Within TASK on r2SCAN geometries, vanadium-doped β-Ga2O3 (C2/m) at a doping level of 6.3×10²⁰ cm⁻³ (1.67% of the gallium sites) (periodic supercell, dopant charge state q = 0, site next to 6 O, undoped r2SCAN cell parameters, SOC not included) (remark: not checked against measurements) is found to have a calculated centroid of the lowest majority-spin in-gap impurity band above the VBM of 2.35 eV, a calculated lower band edge of the lowest impurity band in the majority-spin channel inside the gap, above the valence-band top of 2.35 eV, a calculated lowest spin-majority gap impurity band, upper edge above the VBM of 2.35 eV, an electron filling of the lowest-lying majority-spin impurity band within the bandgap of 100 %, a V site-projected fraction of the lowest majority-channel impurity band in the gap of 88 % and a V-neighbor share of the lowest majority-spin in-gap impurity band of 7 %. A pair made of a substitutional Fe impurity at the Ga site and a substitutional Zn impurity at the Ga site (FeGa–ZnGa) in monoclinic Ga2O3 (charge +1, spin 3/2, on the Ga site with 4 O at a mean 1.84 Å and the Ga site with 6 O at a mean 2.00 Å, about C1 symmetry, nucleus: O with 1 Fe at 1.81 Å and 2 Ga at 1.93 to 2.07 Å, 1.81 Å from the atom with the most spin) was studied in r2SCAN on HSE06 geometries (remark: the ground state is unsure; in a test radical the isotropic part was over 25% off the all-electron value), where its a_iso(¹⁷O) equals -8.80 MHz and its ¹⁷O anisotropic hfi parameter (A∥ − a)/2 equals 6.28 MHz. Hf on Zr's site next to Ti on Zr's site in monoclinic ZrO2 (P21/c) (charge -1, spin 1/2, about C1 symmetry, nucleus: O with 1 Ti at 2.03 Å and 2 Zr at 2.04 to 2.11 Å, 2.03 Å from the atom with the most spin) was studied in r2SCAN on HSE06 geometries, where its e²qQ/h for ¹⁷O equals -1.08 MHz and its spin density integrated over the atom's Voronoi cell equals 0.012 electrons. Within ωB97M-V//ωB97X-D3(BJ), gaseous Sc(iPr)2 (name: diisopropylscandium) (remark: not checked against measurements) is found to have an adiabatic electron affinity including structural rearrangement of the anion of 0.76 eV. Within r2SCAN ΔSCF on r2SCAN+rVV10 geometries, a surface Ti atom (bonded to H and 7 Si, and to Si of the adsorbate; 0.1 Å above the adsorbate-free surface's top heavy atom) beside intact adsorbed SiH3Cl on clean C54 TiSi2(001) surface (surface concentration Γ = 0.64 nm⁻²) (remark: its lab check passed, but had no case like this; the thin slab distorts; the surface is metastable, as it has a lower form; at best metastable, as a reacted form is lower) is found to have a Ti 2p3/2 CLS relative to the substrate component of 0.53 eV, an initial-state term of ΔEB(Ti 2p3/2) relative to the substrate line of 0.77 eV and a final-state relaxation term in BE(Ti 2p3/2) − BE(substrate Ti 2p3/2) of -0.24 eV. substitutional Ni on a top-layer N site of the TiN(100) surface (off-site relaxation of Ni) was studied in rev-vdW-DF2, where its vertical position of Ni above the clean surface's outermost atoms equals 0.95 Å, its distance of Ni from the ideal lattice position equals 0.95 Å, its shortest d(Ni–Ti) equals 2.48 Å, its Ni Bader charge equals -0.94 e and its maximum host-atom displacement equals 0.13 Å. a Ga dangling bond (backed by two As and one O) near the interface of Al2O3 on cation-terminated In0.5Ga0.5As(001) (0.5 Å into the In0.5Ga0.5As from interface 1, the upper cation-terminated (001) face of In0.5Ga0.5As against Al2O3, total charge 0, reaction: Ga-H + H′2 → Ga-H′ + HH′) was studied in r²SCAN (remark: one path at one site in one model; only H's modes are counted; not checked against measurements), where its ZPE correction to the forward barrier (H) equals 0.017 eV, its ΔE_ZPE‡ (forward, D) equals 0.012 eV, its zero-point vibrational energy correction to the reverse activation barrier, ordinary hydrogen (¹H) equals 0.010 eV, its ΔZPE of the reverse barrier with deuterium equals 0.007 eV, its ΔE_ZPE (reaction, H) equals 0.007 eV and its zero-point energy contribution to ΔE of reaction, with deuterium equals 0.005 eV. Within r2SCAN+rVV10, a ferroelectric o-phase (Pca21) Hf0.5Zr0.5O2 (001) layer between two grounded O-terminated RuO2 (100) contacts (8 cation planes thick, ordered alloy, rutile RuO2 strained to fit the film, abrupt single-domain model, polarization counted from cubic fluorite, with 1 O added for each outermost cation at its top interface, polarized away from the top interface, at the interface that the polarization points away from) (remark: not checked against measurements; the film reconstructed here) is found to have a 2D density of Zr(film)···Ru(electrode) close contacts of 5.0 per nm², a shortest contact distance between film Zr and electrode Ru atoms of 3.26 Å, a mean interfacial bond length between film Zr and electrode Ru of 3.35 Å, a 2D density of Hf(film)···Ru(electrode) close contacts of 3.8 per nm², a shortest contact distance between film Hf and electrode Ru atoms of 3.42 Å and a mean interfacial bond length between film Hf and electrode Ru of 3.60 Å.